{"formula": "SrAgCu", "sg": "I4̄m2", "case": "Pd_Cu center, substituted fraction x = 1/10", "xc": "PBEsol", "substitution energy [eV]": -0.79}
{"formula": "layered perovskite Sr₂TiO₄", "case": "(001) surface, 6.3 Å thick", "xc": "TPSS", "ionization energy [eV]": 3.96}
{"formula": "Al4NAs3", "sg": "C2", "case": "neutral N-on-As antisite (site 1 of 2), 48-atom cell", "xc": "PBEsol", "mean outward shift of the defect site's first shell of neighbours [Å]": -0.421, "largest shift of a host atom [Å]": 0.444}
{"formula": "KTlPb₂Br₆", "sg": "R3", "case": "Sb_Pb center (site 1 of 2), substituted fraction x = 1/6", "xc": "LDA", "remark": "doubtful: the moment doesn't fit the electron count, so bands are partly filled on this k-mesh", "net spin moment of the cell [μB]": 0.777, "largest spin moment on one atom [μB]": 0.476}
{"formula": "In₃Al₂PAs₄", "sg": "Imm2", "case": "(100) surface, 4.1 Å thick", "xc": "SevenNet-0 (machine-learned potential)", "surface energy [J/m2]": 0.41}
{"formula": "Li4HF3", "sg": "Pm-3m", "case": "O substituting for F, 1 in 12", "xc": "LDA", "net spin moment of the cell [μB]": 1, "largest spin moment on one atom [μB]": 0.433}
{"formula": "SrScCuTe3", "sg": "P21/m", "case": "(010) surface, 8.4 Å film", "xc": "HSE06", "surface energy [J/m2]": 0.49}
{"formula": "TaW", "sg": "P1̄", "case": "(100) surface, 10.5 Å thick", "xc": "mBEEF", "density of states within about 0.2 eV of the Fermi level [states/eV per atom]": 0.911}
{"formula": "δ-Al₃Ni₂", "xc": "r2SCAN", "volume [Å³/atom]": 13.5}
{"formula": "MgY₃Ni₈", "sg": "Cm", "case": "V_Y× center (next to 12 Ni and 4 Y), 36 atoms/cell", "xc": "BEEF-vdW", "density of states within about 0.4 eV of the Fermi level [states/eV per atom]": 0.871}
{"formula": "SnGe₂", "sg": "I4₁/amd", "case": "(101) surface, slab thickness 8.2 Å, H-passivated", "xc": "r2SCAN+SOC", "ionization energy [eV]": 4.48}
{"formula": "MgI₂", "sg": "R3̄m", "case": "two-dimensional (2D) nanosheet, 3 layers thick", "xc": "MS1", "electron affinity [eV]": 2.43}
{"formula": "Fe₃Al₂Si₃", "sg": "P1̄", "case": "Zn_Al center (15-fold site), substituted fraction x = 1/8", "xc": "PET-OMat-S (machine-learned potential)", "substitution energy [eV]": 0.73}
{"formula": "TlInBr₃", "sg": "R3", "case": "Hg_In center (site 2 of 2), substituted fraction x = 1/6", "xc": "DD-r2SCANH", "remark": "doubtful", "net spin moment of the cell [μB]": 0.500, "largest spin moment on one atom [μB]": 0.174}
{"formula": "K₂NbRuO₆", "sg": "Fm3̄m", "case": "Cᵢ× center, 30 atoms per supercell, pure elements as reference", "xc": "HSE06", "remark": "doubtful: it includes the strain energy of another functional's geometry", "defect formation energy [eV]": 0.65}
{"formula": "Cd₆STe₅", "sg": "C222", "case": "V_Cd× center (next to 4 Te), 24 atoms per supercell, pure elements as reference", "xc": "r2SCAN", "defect formation energy [eV]": 2.96}